First-principles data

Zr2CuAl3 [R-3m] by r²SCAN -> net magnetization 0.24 μB per atom
GeS8V4 [I-4m2, tetragonal] by r²SCAN -> net magnetization 0.00 μB per atom
hexagonal GeMnNi by r²SCAN -> net magnetization 0.00 μB per atom
K3Li2NbF9 [P-3m1] by r²SCAN -> net magnetization 0.07 μB per atom
Cs3ScU2Se6 [C2/m] by r2SCAN+rVV10 -> net magnetization 0.50 μB per atom
HO22P6Ra2V3 [P-1, triclinic] by r2SCAN+U -> net magnetization 0.18 μB per atom
CuOsF6 [P-1] by r2SCAN+U -> net magnetization 0.00 μB per atom
CaLaO6Pu [P-31c, trigonal] by r²SCAN -> net magnetization 0.00 μB per atom
InPd6Sr12 [Im-3, cubic] by r²SCAN -> net magnetization 0.14 μB per atom
RbRuS2 [C2/c, monoclinic] by r2SCAN+rVV10 -> net magnetization 0.00 μB per atom
Na2PaHfSe4 [P2/m] by r²SCAN -> net magnetization 0.00 μB per atom
PaSc3Te8Tl4 [R-3m, rhombohedral] by r2SCAN+rVV10 -> net magnetization 0.00 μB per atom
HfPdSc2 [P4/mmm, tetragonal] by r²SCAN -> net magnetization 0.00 μB per atom
VMoCoPt [Pmmm] by r²SCAN -> net magnetization 0.00 μB per atom
NiO16P4Sn3 [Pm, monoclinic] by r2SCAN+U -> net magnetization 0.00 μB per atom
VMn4Ga [C2/m] by r²SCAN -> net magnetization 0.00 μB per atom
MoCrC [P21/c] by r²SCAN -> net magnetization 0.00 μB per atom
Ti2PtIn [P4/mmm] by r²SCAN -> net magnetization 0.00 μB per atom
YbPtAs [P63/mmc] by r²SCAN -> net magnetization 0.00 μB per atom
CaCu2O3 [Cmmm] by r²SCAN -> net magnetization 0.00 μB per atom
CoCuPt4 [P4/mmm, tetragonal] by r²SCAN -> net magnetization 0.00 μB per atom
Fe3(HPO4)4·4H2O [P21/c, monoclinic] by r2SCAN+U -> net magnetization 0.00 μB per atom
CuFe2Rh9 [P4/mmm, tetragonal] by r²SCAN -> net magnetization 0.00 μB per atom
NbO12Rb2Te3 [R-3m, rhombohedral] by r²SCAN -> net magnetization 0.00 μB per atom
Ti3RhZn2 [P4mm] by r²SCAN -> net magnetization 0.00 μB per atom
AuCu2Ti3 [P4mm, tetragonal] by r²SCAN -> net magnetization 0.00 μB per atom
AlCoNiSc [F-43m, cubic] by r²SCAN -> net magnetization 0.00 μB per atom
Ce2K3PbS6 [C2/m, monoclinic] by r2SCAN+rVV10 -> net magnetization 0.00 μB per atom
IrTiV2 [P42/mmc, tetragonal] by r²SCAN -> net magnetization 0.00 μB per atom
K3NiO2 [P41212] by r²SCAN -> net magnetization 0.17 μB per atom
C30H24MnN4O8 [P-1, triclinic] by r2SCAN+rVV10 -> net magnetization 0.07 μB per atom
Co3Sc [P63/mmc, hexagonal] by r²SCAN -> net magnetization 1.05 μB per atom